Computed values

Q: What does DFT-r2SCAN give for Ca3Ge3O12Rh2 (space group Ia-3d) (at 600 K)?
A: The κL is 4.6 W/(m·K), the isotope-pure lattice thermal conductivity (LTC) is 4.6 W/(m·K), the lattice thermal conductivity of a polycrystal with 100 nm grains is 3.6 W/(m·K), the phonon thermal diffusivity is 1.4 mm²/s, the constant-volume volumetric heat capacity ρc_v is 3.22 MJ/(m³ K) and the heat-capacity-weighted anharmonic linewidth-to-frequency ratio in percent is 2.4.

Task: estimate the DFT-r2SCAN result for Na3Au(S2O3)2·2H2O (space group P2_1/c).
Answer: zz component of the Au electric-field-gradient tensor in its principal axis system -55.5 ×10²¹ V/m², quadrupole asymmetry parameter for gold 0.18, unsigned quadrupole coupling constant (QCC) of Au 734 MHz and max. NQR freq. (Au) 369 MHz

Q: What does r2SCAN + spin-orbit coupling give for electrons in Ba3Cd2Sb4 (space group C2/m) (remark: The undoped crystal's own electrons and holes change the coefficient by 10 μV/K or more up to 10²⁰ per cm³ at 300 K, up to 10²⁰ at 600 K and up to 10²⁰ at 900 K, and the second set's often at heavier doping and lower temperature too. Those values hang on the overlap, and on giving electrons and holes the same relaxation time. r2SCAN can close a real gap. HSE06 gives these bands no gap)?
A: The Seebeck coefficient at 600 K and a carrier concentration of 1e+18 cm⁻³ is -8 μV K⁻¹.

Q: What does r2SCAN + spin-orbit coupling give for n-type conduction in As3Mg2Sr2 (space group C2/m) (remark: The undoped crystal's own electrons and holes change the coefficient by 10 μV/K or more up to 10¹⁸ per cm³ at 600 K and up to 10¹⁹ at 900 K, and the second set's often at heavier doping and lower temperature too. Those values hang on the gap, and on giving electrons and holes the same relaxation time. r2SCAN usually makes a gap too narrow. HSE06 gives these bands a gap of 1.00 eV)?
A: The Seebeck coefficient at 300 K and a carrier concentration of 1e+21 cm⁻³ is 1 μV K⁻¹.

Task: estimate the GW (G0W0 from r2SCAN) result for Cu2O5S2Sc2Sr3 (space group I4/mmm).
Answer: theoretical energy band gap 3.3 eV
Experimentally, it has an optical gap of 3.1 eV (polycrystal, direct, bulk sample).

Task: estimate the r2SCAN + spin-orbit coupling result for ScZr2Mn (space group I4/mmm).
Answer: m_orb(Mn) for M ∥ c -0.002 μB, orbital moment of Sc for a-axis magnetisation -0.008 μB and orbital moment of Mn for a-axis magnetisation 0.000 μB

Q: What does r2SCAN+U+rVV10 give for TiF2 (space group Pc)?
A: The zz component of the Ti electric-field-gradient tensor in its principal axis system is -3.72 ×10²¹ V/m², the quadrupole asymmetry parameter for titanium is 0.18, the unsigned quadrupole coupling constant (QCC) of Ti is 22.2 MHz and the max. NQR freq. (Ti) is 4.74 MHz.

Q: What does r2SCAN+rVV10 give for La4SbAs2 (space group Cmcm)?
A: The first-neighbor distance r(La–As) is 2.95 Å and the first-neighbor distance r(La–Sb) is 3.21 Å.

Q: What does DFT-r2SCAN give for ordered AgGaTe0.5S1.5 (space group C2)?
A: The r.m.s. amplitude of vibration of tellurium parallel to the a axis at 298 K is 0.148 Å, the root mean square displacement (RMSD) of Te along the crystallographic b axis at 298 K is 0.110 Å, the u_rms,∥c(Te, 298 K) is 0.118 Å, the r.m.s. amplitude of vibration of sulfur parallel to the a axis at 298 K is 0.114 Å, the root mean square displacement (RMSD) of S along the crystallographic b axis at 298 K is 0.113 Å and the u_rms,∥c(S, 298 K) is 0.113 Å.

Task: estimate the DFT-r2SCAN result for amorphous Co81P19 (remark: a learned potential made the glass).
Answer: Young's modulus 144.012 GPa

Q: What does DFT-r2SCAN give for the 121Sb Mössbauer spectrum of Ba4RhSb (space group C2/c)?
A: The Sb quadrupole coupling constant is -2.65 mm/s, the zz component of the Sb electric-field-gradient tensor in its principal axis system is 6.05 ×10²¹ V/m² and the quadrupole asymmetry parameter for antimony is 0.78.

Task: estimate the r2SCAN+rVV10 result for La6PtCl11 (space group C2/m).
Answer: E_hull 0.0 meV/atom, cohesive energy per atom 5.07 eV atom⁻¹, theoretical density 4.70 g cm⁻³ and formation energy E_f calculated with spin–orbit coupling (SOC) -2.515 eV atom⁻¹

Q: What does DFT-r2SCAN give for the 189Os Mössbauer parameters of B2DyOs (space group Pnma)?
A: The Os quadrupole coupling constant is 11.75 mm/s, the zz component of the Os electric-field-gradient tensor in its principal axis system is 16.5 ×10²¹ V/m² and the quadrupole asymmetry parameter for osmium is 0.74.

Task: estimate the r2SCAN + spin-orbit coupling result for Cl6TcTl2 (space group Fm-3m).
Answer: MCA constant 0.015 MJ/m³ and magneto-crystalline anisotropy energy E_MCA 0.021 meV per magnetic atom

Q: What does r2SCAN + spin-orbit coupling give for EuH8Mg2Os (space group P-3m1)?
A: The m_orb(Eu) for M ∥ c is -0.013 μB and the orbital moment of Eu for a-axis magnetisation is -0.025 μB.

Task: estimate the GW (G0W0 from r2SCAN) result for AgCuAl2Se4 (space group I-42m).
Answer: theoretical energy band gap 2.0 eV

Q: What does DFT-r2SCAN give for the 197Au Mössbauer parameters of AuPt3Y4 (space group Pmm2)?
A: The ΔEQ(Au) is 2.07 mm/s, the zz component of the Au electric-field-gradient tensor in its principal axis system is 17.7 ×10²¹ V/m² and the quadrupole asymmetry parameter for gold is 0.80.

Task: estimate the r2SCAN + spin-orbit coupling result for CGaMnMo (space group P-6m2).
Answer: m_orb(Mn) for M ∥ c 0.018 μB and orbital moment of Mn for a-axis magnetisation 0.025 μB

Q: What does HSE06 + spin-orbit coupling give for p-type conduction in Ba2LiSi3 (space group Fddd)?
A: The Seebeck coefficient at 900 K and a carrier concentration of 1e+18 cm⁻³ is -53 μV K⁻¹ and the Seebeck coefficient at 900 K and a carrier concentration of 1e+19 cm⁻³ is -30 μV K⁻¹.

Q: What does DFT-r2SCAN give for the 193Ir Mössbauer parameters of Ge13Ir4Y3 (space group Pm-3n)?
A: The ΔEQ(Ir) is 0.91 mm/s, the zz component of the Ir electric-field-gradient tensor in its principal axis system is 5.92 ×10²¹ V/m² and the quadrupole asymmetry parameter for iridium is 0.00.

Q: What does r2SCAN + spin-orbit coupling give for H5MnRb2 (space group P4/mmm)?
A: The m_orb(Mn) for M ∥ c is -0.007 μB and the orbital moment of Mn for a-axis magnetisation is 0.007 μB.

Task: estimate the HSE06 + spin-orbit coupling result for holes in As2Te2Se (space group R-3m).
Answer: Seebeck coefficient at 900 K and a carrier concentration of 1e+18 cm⁻³ 54 μV K⁻¹

Q: What does r2SCAN+U give for a random substitutional alloy of ZnV0.5Rh1.5O4 (space group Fd-3m)?
A: The volume per atom is 11 A^3/atom.

Task: estimate the r2SCAN+rVV10 result for OSb2Se2 (space group C2/m).
Answer: Sb root mean square displacement (1D RMSD) at 298 K 0.122 Å, O root mean square displacement (1D RMSD) at 298 K 0.116 Å and Se root mean square displacement (1D RMSD) at 298 K 0.110 Å

Q: What does DFT-r2SCAN give for IrSiZr4 (space group P4/mcc)?
A: The unsigned quadrupole coupling constant (QCC) of Ir is 579 MHz and the max. NQR freq. (Ir) is 289 MHz.

Task: estimate the r2SCAN+rVV10 result for PtS2 monolayer in contact with Cu (100).
Answer: vacuum level with the sheet relative to that without it 0.579 eV

Task: estimate the r2SCAN + spin-orbit coupling result for YTiSb (space group I4/mmm).
Answer: Ti orbital moment for magnetization along [110] -0.030 μB and Ti orbital moment for magnetization along [1 −1 0] -0.022 μB

Task: estimate the r2SCAN + spin-orbit coupling result for Fe3Mg2P (space group R-3m).
Answer: m_orb(Fe) for M ∥ c 0.055 μB and orbital moment of Fe for a-axis magnetisation 0.055 μB

Task: estimate the r2SCAN+rVV10 with HSE06 band edges result for ZnAs2 (100)/BiI3 (01-12) (remark: this method missed its lab check).
Answer: CBO (ZnAs2 relative to BiI3) 0.73 eV

Q: What does r2SCAN shifted to the HSE06 gap give for O4Se4TiY4 (space group C2/m)?
A: The α at 589 nm (direct transitions only) is 7.2 per μm.

Task: estimate the r2SCAN+rVV10 with HSE06 band edges result for MgSe2 (100)/BiOBr (001) (remark: this method missed its lab check).
Answer: CBO (MgSe2 relative to BiOBr) 1.93 eV

Task: estimate the r2SCAN with HSE06 band edges result for interstitial Nb in InNbO4 (space group P2/c).
Answer: ZPL energy for hole capture by the +4 charge state 2.88 eV, Franck-Condon shift dFC for capture of a hole by a center of charge +4 1.16 eV, average phonon energy for hole capture in charge state +4 63 meV, Huang–Rhys factor (lower bound) for hole capture in the +4 charge state 18.4, classical activation barrier to radiationless hole capture at a centre of charge +4 0.64 eV and PL peak position for radiative hole capture by the +4 charge state 1.72 eV